According to r²SCAN, Pa2CTe2 [C2/m] has an enthalpy of formation of -0.95 eV atom⁻¹.
According to r2SCAN+U, Ba3Mn2TaO9 [C2/m, monoclinic] has an enthalpy of formation of -2.86 eV atom⁻¹.
At the r²SCAN level, CsAcO2 [P6_3/mmc, hexagonal] shows an enthalpy of formation of -2.73 eV atom⁻¹.
At the r²SCAN level, Mg6Ga10Al [P-31m, trigonal] shows an enthalpy of formation of 0.00 eV atom⁻¹.
At the r²SCAN level, Heusler LuCu2In shows an enthalpy of formation of -0.35 eV atom⁻¹.
According to r²SCAN, CaLaSi3 [Cmcm] has an enthalpy of formation of -0.65 eV atom⁻¹.
According to r²SCAN, AgCd2AlS4 [I-42m] has an enthalpy of formation of -0.86 eV atom⁻¹.
At the r2SCAN+rVV10 level, Cs2CeAsS3Cl2 [Pnma, orthorhombic] shows an enthalpy of formation of -1.76 eV atom⁻¹.
According to r2SCAN+rVV10, C12H10Cl2N2O4Pd [P-1, triclinic] has an enthalpy of formation of -0.37 eV atom⁻¹.
At the r²SCAN level, La2YCoSn [P4/mmm, tetragonal] shows an enthalpy of formation of -0.44 eV atom⁻¹.
According to r2SCAN+rVV10, Ba2Ca2Sb2S [I4/mmm, tetragonal] has an enthalpy of formation of -1.64 eV atom⁻¹.
According to r²SCAN, SrMg5Si3 [Cmcm, orthorhombic] has an enthalpy of formation of -0.23 eV atom⁻¹.